First-principles data

Q: What does r2SCAN give for Hg₂S₃Zn (P3m1)?
A: The frequency of the strongest IR mode is 182 cm-1, the I_IR of the strongest band is 1305 km/mol, the total IR intensity is 2245 km/mol and the highest infrared-active longitudinal optical mode frequency is 327 cm-1.

Task: estimate the r2SCAN result for LaZnB₅O₁₀ (lanthanum zinc pentaborate) (P2₁/c).
Answer: frequency of the strongest IR mode 884 cm-1, I_IR of the strongest band 1490 km/mol, total IR intensity 15883 km/mol and highest infrared-active longitudinal optical mode frequency 1466 cm-1

Task: estimate the r²SCAN and PBEsol+U result for KP₂PuS₇ (P2₁/c).
Answer: frequency of the strongest IR mode 464 cm-1, I_IR of the strongest band 463 km/mol, total IR intensity 3145 km/mol and highest infrared-active longitudinal optical mode frequency 631 cm-1

Task: estimate the r2SCAN result for Ba₃Cl₂O₅W (Cmcm).
Answer: frequency of the strongest IR mode 564 cm-1, I_IR of the strongest band 1219 km/mol, total IR intensity 6371 km/mol and highest infrared-active longitudinal optical mode frequency 943 cm-1